Calculated properties

- one N atom replacing one O atom in amorphous In-Zn oxide (In:Zn atomic ratio 1:1), at an O site originally bonded to Zn at 1.93 Å, In at 2.11 Å, In at 2.13 Å, In at 2.62 Å: r2SCAN (remark: a learned potential made the glass; not checked against measurements, and a related check on crystals missed; a single hole may be bound too weakly; one site in one model) donor ionization energy (+1/0) 0.59 eV, acceptor level (0/-1) below Ec 0.29 eV, donor level (+1/0) above Ev 0.20 eV, acceptor ionization energy (0/-1) 0.50 eV
- F_O defect in amorphous InGaZnO4 with a low mass density of 5.53 g cm⁻³, at an O site originally bonded to Ga at 1.85 Å, Zn at 1.87 Å, Zn at 1.97 Å: DD-PBE0 (remark: a learned potential made the glass; not checked against measurements; one site in one model; includes a lasting rearrangement of the glass) transition level (+1/-1) below Ec -0.46 eV
- one Cl atom replacing one O atom in amorphous In-Zn oxide (In:Zn atomic ratio 1:3), at an O site originally bonded to Zn at 1.98 Å, Zn at 2.03 Å, Zn at 2.04 Å, In at 2.06 Å: HSE06 (relaxed in HSE06) (remark: a learned potential made the glass; not checked against measurements; one site in one model; the ion has left its site, so it's more like an interstitial near a neutral vacancy) transition level (+1/-1) below Ec -0.66 eV
- interstitial O in amorphous Ga-Zn oxide (Ga:Zn = 1:2), at a site where it rests at charge 0 as a peroxide ion, with O bonded to Zn at 1.97 Å, Ga at 2.21 Å, Zn at 2.24 Å, and O bonded to Zn at 1.93 Å, Zn at 2.00 Å: HSE06 (relaxed in HSE06) (remark: a learned potential made the glass; not checked against measurements, and a related check on crystals missed; one site in one model) acceptor level (0/-1) below Ec 0.82 eV, acceptor ionization energy (0/-1) 1.97 eV
- O at an interstitial site in amorphous In-Zn oxide (In:Zn = 5:1 at. ratio), mean over sites: r2SCAN (remark: a learned potential made the glass; not checked against measurements, and a related check on crystals missed; the RPA puts such levels lower in energy) transition level (0/-2) below Ec 0.32 eV
- vacant O site in amorphous In–Ga oxide (In:Ga = 1:5), mean over 10 sites with 1 In + 2 Ga around the O site: HSE06 (remark: a learned potential made the glass; not checked against measurements; the RPA puts such levels lower in energy) CTL (+2/0) depth from the CBM, including any downhill hop at each charge 0.00 eV
- one N atom replacing one O atom in amorphous In-Ga oxide (In:Ga atomic ratio 1:2), at an O site originally bonded to Ga at 1.82 Å, In at 2.10 Å, In at 2.21 Å: DD-PBE0 (remark: a learned potential made the glass; not checked against measurements, and a related check on crystals missed; one site in one model) transition level (+1/-1) below Ec 1.64 eV, transition level (+1/-1) above Ev 2.20 eV
- O2_i molecule in a-In-Ga-Zn-O at an In:Ga:Zn atomic ratio of 1:2:1, at a site beside a void where it rests at charge 0 as a triplet O2 molecule, with O bonded to In at 2.59 Å, and O bonded to In at 2.45 Å: r2SCAN (remark: a learned potential made the glass; not checked against measurements, and a related check on crystals missed; one site in one model) transition level (0/-2) below Ec 0.67 eV
- (O2)_i in a-InZnO (In:Zn = 2:1), at a site beside a void where it rests at charge 0 as a triplet O2 molecule, with O bonded to Zn at 2.20 Å, and O bonded to Zn at 2.22 Å: r2SCAN (remark: a learned potential made the glass; not checked against measurements, and a related check on crystals missed; one site in one model; includes a lasting rearrangement of the glass) acceptor level (0/-1) below Ec 0.51 eV, double acceptor level (-1/-2) below Ec 0.43 eV
- an interstitial O2 molecule in amorphous In-Ga oxide (In:Ga = 2:1), at a site beside a void where it rests at charge 0 as a triplet O2 molecule, with O bonded to In at 2.62 Å, and O bonded to no metal: r2SCAN (remark: a learned potential made the glass; not checked against measurements, and a related check on crystals missed; one site in one model) transition level (0/-2) below Ec 0.22 eV, acceptor level (0/-1) below Ec 0.39 eV, double acceptor level (-1/-2) below Ec 0.06 eV
- N on O's site in amorphous Ga2O3, at an O site originally bonded to Ga at 1.81 Å, Ga at 1.87 Å, Ga at 1.92 Å: HISS (remark: a learned potential made the glass; not checked against measurements, and a related check on crystals missed; a single hole may be bound too weakly; one site in one model) donor ionization energy (+1/0) 2.28 eV, acceptor level (0/-1) below Ec 2.04 eV, donor level (+1/0) above Ev 2.36 eV, acceptor ionization energy (0/-1) 2.60 eV
- interstitial hydrogen in amorphous In2O3, 180-atom sample no. 6: r2SCAN (remark: a learned potential made the glass; not checked against measurements; the RPA puts such levels lower in energy; the trap may ionise in a larger cell) depth of the thermodynamic transition level ε(+1/-1) below the CBM, using the most stable site for each charge -1.33 eV
- nitrogen-on-oxygen substitutional defect in amorphous indium-gallium-zinc oxide (In:Ga:Zn molar ratio of 1:1:2), at an O site originally bonded to Zn at 1.97 Å, In at 2.12 Å, In at 2.17 Å, In at 2.30 Å: DD-PBE0 (remark: a learned potential made the glass; not checked against measurements, and a related check on crystals missed; one site in one model) transition level (+1/-1) below Ec 1.41 eV, transition level (+1/-1) above Ev 2.04 eV
- V_O defect in amorphous In-Ga-Zn oxide, In/Ga/Zn = 3/1/1, 168-atom sample no. 7: DD-PBE0 (remark: a learned potential made the glass; not checked against measurements) depth of the thermodynamic transition level ε(+2/0) below the CBM, using the most stable site for each charge -0.04 eV
- an O vacancy holding one H in amorphous In-Ga-Zn oxide (In:Ga:Zn = 5:1:6), mean over sites: HISS (remark: a learned potential made the glass; not checked against measurements; leaves out sites that trap nothing, so probably too deep for the whole film; some of its traps are shallow in r2SCAN, and may ionise in a larger cell) transition level (+1/-1) below Ec -0.77 eV, CTL (+1/-1) depth from the CBM, including any downhill hop at each charge -0.88 eV
- boron on the nitrogen site in freestanding monolayer h-BN: r2SCAN+rVV10 with spin–orbit coupling (remark: the conduction band edge is a weakly bound state; such values missed their lab check) donor ionization energy (+1/0) 5.64 eV, acceptor level (0/-1) below Ec 2.09 eV
- O at an interstitial site in amorphous Ga-Zn oxide (Ga:Zn = 1:5 at. ratio), mean over sites: r2SCAN (remark: a learned potential made the glass; not checked against measurements, and a related check on crystals missed; the RPA puts such levels lower in energy) transition level (0/-2) below Ec 0.92 eV
- interstitial oxygen in amorphous indium gallium zinc oxide (In:Ga:Zn = 1:4:1), at a site where it rests at charge 0 as a peroxide ion, with O bonded to Ga at 1.95 Å, Ga at 2.09 Å, and O bonded to Ga at 1.92 Å, Ga at 1.96 Å: HISS (remark: a learned potential made the glass; not checked against measurements, and a related check on crystals missed; a single hole may be bound too weakly; one site in one model) acceptor level (0/-1) below Ec 1.94 eV, double acceptor level (-1/-2) below Ec 2.07 eV, acceptor ionization energy (0/-1) 1.76 eV, double acceptor level (-1/-2) above Ev 1.63 eV
- O2_i molecule in a-In-Ga-Zn-O at an In:Ga:Zn atomic ratio of 4:2:3, at a site beside a void where it rests at charge 0 as a triplet O2 molecule, with O bonded to no metal, and O bonded to In at 2.59 Å: HSE06 (remark: a learned potential made the glass; not checked against measurements, and a related check on crystals missed; one site in one model) transition level (0/-2) below Ec 0.60 eV
- an interstitial O2 molecule in amorphous In-Ga-Zn oxide (In:Ga:Zn = 10:1:1), at a site beside a void where it rests at charge 0 as a triplet O2 molecule, with O bonded to In at 2.54 Å, and O bonded to Zn at 2.39 Å: HSE06 (relaxed in HSE06) (remark: a learned potential made the glass; not checked against measurements, and a related check on crystals missed; one site in one model; the glass itself moved as HSE06 relaxed it) double acceptor level (-1/-2) below Ec 0.22 eV
- interstitial hydrogen in amorphous indium gallium zinc oxide (In:Ga:Zn = 2:2:1), mean over sites: HISS (remark: a learned potential made the glass; not checked against measurements) charge transition level ε(+1/-1) below the CBM with the -1 state restricted to the hydride -0.60 eV
- V_O+2H complex in a-InGaZnO (In:Ga:Zn = 3:1:2), mean over sites: r2SCAN (remark: a learned potential made the glass; not checked against measurements; the RPA puts such levels lower in energy) transition level (+2/0) below Ec -1.00 eV, CTL (+2/0) depth from the CBM, including any downhill hop at each charge -0.93 eV
- nitrogen-on-oxygen substitutional defect in amorphous indium-gallium-zinc oxide (In:Ga:Zn molar ratio of 4:1:1), at an O site originally bonded to In at 2.08 Å, In at 2.12 Å, In at 2.13 Å: r2SCAN (remark: a learned potential made the glass; not checked against measurements, and a related check on crystals missed; the RPA puts such levels lower in energy; one site in one model; in a larger cell the conduction band may take its electrons) transition level (+1/-1) below Ec -0.04 eV
- fluorine-on-oxygen substitutional defect in amorphous indium-gallium-zinc oxide (In:Ga:Zn molar ratio of 2:1:1), at an O site originally bonded to Zn at 1.99 Å, Zn at 2.02 Å, In at 2.15 Å, In at 2.17 Å: DD-PBE0 (remark: a learned potential made the glass; not checked against measurements; one site in one model; includes a lasting rearrangement of the glass) transition level (+1/-1) below Ec 0.12 eV
- Cl on O's site in amorphous Ga-Zn oxide (Ga:Zn = 1:1), at an O site originally bonded to Ga at 1.83 Å, Ga at 1.88 Å, Zn at 1.99 Å: HSE06 (relaxed in HSE06) (remark: a learned potential made the glass; not checked against measurements; one site in one model; includes a lasting rearrangement of the glass) transition level (+1/-1) below Ec -0.03 eV
- interstitial hydrogen in amorphous indium gallium zinc oxide (In:Ga:Zn = 5:1:3), mean over sites: HISS (remark: a learned potential made the glass; not checked against measurements) charge transition level ε(+1/-1) below the CBM with the -1 state restricted to the hydride -0.87 eV
- N on O's site in amorphous In-Ga oxide (In:Ga = 1:1), at an O site originally bonded to In at 2.05 Å, In at 2.06 Å, In at 2.09 Å: r2SCAN (remark: a learned potential made the glass; not checked against measurements, and a related check on crystals missed; a single hole may be bound too weakly; one site in one model) donor ionization energy (+1/0) 0.14 eV, acceptor level (0/-1) below Ec 0.18 eV, donor level (+1/0) above Ev 1.28 eV, acceptor ionization energy (0/-1) 1.24 eV
- O at an interstitial site in amorphous Ga-Zn oxide (Ga:Zn = 2:1 at. ratio), at a site where it rests at charge 0 as a peroxide ion, with O bonded to Ga at 1.89 Å, Zn at 2.10 Å, and O bonded to Ga at 1.95 Å, Zn at 2.16 Å, Zn at 2.22 Å: HISS (remark: a learned potential made the glass; not checked against measurements, and a related check on crystals missed; one site in one model; includes a lasting rearrangement of the glass) transition level (0/-2) below Ec 2.06 eV, transition level (0/-2) above Ev 2.18 eV
- one N atom replacing one O atom in amorphous In-Zn oxide (In:Zn atomic ratio 1:2), at an O site originally bonded to Zn at 1.93 Å, Zn at 2.07 Å, Zn at 2.07 Å, Zn at 2.15 Å, Zn at 2.16 Å: r2SCAN (remark: a learned potential made the glass; not checked against measurements, and a related check on crystals missed; the RPA puts such levels lower in energy; one site in one model) transition level (+1/-1) below Ec 0.52 eV
- O at an interstitial site in amorphous In-Ga oxide (In:Ga = 3:1 at. ratio), at a site where it rests at charge 0 as a peroxide ion, with O bonded to Ga at 1.95 Å, In at 2.22 Å, and O bonded to Ga at 1.93 Å, In at 2.33 Å: r2SCAN (remark: a learned potential made the glass; not checked against measurements, and a related check on crystals missed; a single hole may be bound too weakly; one site in one model) acceptor level (0/-1) below Ec 0.31 eV, double acceptor level (-1/-2) below Ec 0.54 eV, acceptor ionization energy (0/-1) 0.97 eV, double acceptor level (-1/-2) above Ev 0.74 eV
- fluorine-on-oxygen substitutional defect in amorphous indium-gallium-zinc oxide (In:Ga:Zn molar ratio of 1:3:2), at an O site originally bonded to Ga at 1.82 Å, Zn at 1.99 Å, Zn at 2.00 Å, Zn at 2.02 Å: HSE06 (remark: a learned potential made the glass; not checked against measurements; one site in one model) transition level (+1/-1) below Ec -0.39 eV
- an interstitial O2 molecule in amorphous In-Ga-Zn oxide (In:Ga:Zn = 3:2:1), at a site beside a void where it rests at charge 0 as a triplet O2 molecule, with O bonded to no metal, and O bonded to no metal: HISS (remark: a learned potential made the glass; not checked against measurements, and a related check on crystals missed; one site in one model; includes a lasting rearrangement of the glass) transition level (0/-2) below Ec 0.41 eV, double acceptor level (-1/-2) below Ec 0.60 eV